[HSE] greenockite (CdS), substitutional Ge on the S site: minimum Ge–Cd interatomic distance in charge state 0 = 2.59 Å, distance of the Ge atom from the lattice site, charge 0 = 0.06 Å
[HSE] wurtzite CdSe (No. 186), substitutional Ge on the Se site: minimum Ge–Cd interatomic distance in charge state -1 = 2.54 Å, distance of the Ge atom from the lattice site, charge -1 = 0.09 Å